Computed values

Compound  Space group  Case  Method  Result
GaBiO₃  Pmc2₁  -  EV93  me* 0.48 mₑ
MgCd2SeTe2  Cm  neutral Mg-on-Cd antisite (site 3 of 4), 36-atom cell  HSE06  average nearest-neighbor outward relaxation at the defect site -0.056 Å; largest host-atom relaxation distance 0.062 Å